DFT results

the (100) PtHg4 surface (Im-3m) (terminated by a half layer of Hg, with Pt beneath) was studied in DFT-r2SCAN, where its WF equals 4.10 eV. Within DFT-r2SCAN, the (10-10) Cs2NaC6N9 surface (P6_3/m) (N-terminated, with Cs2C2N2 beneath) is found to have a surface energy γ of 0.14 J/m². A Ba-for-Rb substitution in RbCu2VS4 (Ama2) was studied in r²SCAN with HSE06 band edges (remark: further charges may be stable), where its zero-phonon energy for hole capture at a centre of charge 0 equals 1.51 eV, its d_FC (hole capture, initial charge state 0) equals 0.14 eV, its luminescence peak if a centre of charge 0 captures a hole radiatively equals 1.37 eV and its emission FWHM at 300 K for hole capture in charge state 0 equals 0.20 eV. Within DD-RSH-CAM, a vacant As site in CdAlAsSe (R3m) (remark: further charges may be stable) is found to have a (-/2-) level relative to the valence band maximum of 2.02 eV and a (-/2-) level's depth below the conduction band minimum of 0.32 eV. Within DFT-r2SCAN, a random substitutional alloy of Ti0.733Ta0.267C (Fm-3m) is found to have a mixing energy of -54.3 meV/atom, a regular solution parameter Ω of -0.555 eV per shared site, a calculated density of 7.60 g/cc and an excess volume relative to Vegard's law of 0.3 %. A vanadium-for-Ca substitution in Ca2B6O11 (P2_1/c) (site 4e at 0.42 0.16 0.64) was studied in r²SCAN with HSE06 band edges, where its (3+/2+) level relative to the valence band maximum equals 0.23 eV, its (3+/2+) level's depth below the conduction band minimum equals 7.29 eV, its (2+/+) level relative to the valence band maximum equals 0.58 eV, its (2+/+) level's depth below the conduction band minimum equals 6.95 eV, its (+/0) level relative to the valence band maximum equals 2.63 eV and its (+/0) level's depth below the conduction band minimum equals 4.89 eV. Within DFT-r2SCAN, the (10-1) surface of α-Hf2O(PO4)2 (C2/m) (ending in HfO3 over O) is found to have a surface relaxation Δz of the outer Hf atoms (relative to the slab center, outward positive) of -0.38 Å. A Bi antisite on the Al site in rhombohedral perovskite BiAlO3 was studied in DFT-HSE06 (remark: further charges may be stable), where its (2+/0) level relative to the valence band maximum equals 2.22 eV and its (2+/0) level's depth below the conduction band minimum equals 1.92 eV. Within r²SCAN+rVV10 with HSE06 band edges, a vacant S site in 2H-MoSeS is found to have a no. of unpaired electrons for defect charge 0 of 0.00 and a no. of unpaired electrons for defect charge -1 of 1. TiMn2Pt (P4/mmm) was studied in DFT-r2SCAN, where its formation energy per atom equals -0.56 eV/atom. Within r²SCAN with HSE06 band edges, an Al-for-Mg substitution in rock-salt MgS (remark: further charges may be stable) is found to have a no. of unpaired electrons for defect charge +1 of 0.00 and a no. of unpaired electrons for defect charge 0 of 1. the (111) LuNi4Cd surface (F-43m) (Cd-terminated, with Ni beneath) was studied in DFT-r2SCAN, where its WF equals 4.45 eV.